Formula & Symmetry & Case & Functional & Remark & ⁶⁹Ga quadrupolar coupling constant C_Q [MHz] & Voronoi spin population of the atom [electrons] \\
\hline
wurtzite GaN & P63mc & vacancy of Ga next to interstitial F, charge +1, spin 3/2, about C3v symmetry, nucleus: Ga with 4 N at 1.93 to 1.94 Å, 1.93 Å from the atom with the most spin, mean of 3 alike & DD-PBE0 on HSE06 geometries & a state with opposed spins is lower; the ground state is unsure & 11.0 & -0.001 \\